Calculated properties

clean (001)-oriented C54 TiSi₂ surface, surface Ti atom (bonded to 8 Si, and to N of the adsorbate; 0.2 Å above the adsorbate-free surface's top heavy atom; one of 2 alike) beside intact adsorbed ZrCp(NMe2)3, coverage 0.64 per nm²; RPBE ΔSCF on r²SCAN+rVV10 geometries (remark: its lab check passed, but had no case like this; the thin slab distorts; the surface is metastable, as it has a lower form; at best metastable, as a reacted form is lower); XPS chemical shift of Ti 2p3/2 from the substrate component: 0.72 eV
chlorinated rutile TiO2(110), with 2.6 terminal Cl and 2.6 bridging Cl per nm², surface Ti atom (bonded to 5 O, and to F of the adsorbate; 2.2 Å below the adsorbate-free surface's top heavy atom) beside reacted F2 (split into 2 × F (on Ti)), coverage 0.87 per nm²; r²SCAN ΔSCF on r²SCAN+rVV10 geometries (remark: its lab check passed, but had no case like this; the substrate's Ti line converged slowly; other products may be lower; less sure, as electrons probably drifted into a level that the hole pulls down; less sure for a transition metal in a compound); XPS chemical shift of Ti 2p3/2 from the substrate component: 0.45 eV; Ti 2p3/2 final-state shift vs. the substrate line: 0.34 eV